[DD-r2SCANH] ScInS₃ (space group Cc), Cl at the S position (next to 2 In and 1 Sc), 1 in 18: calculated gap between filled and empty levels = 0.000 eV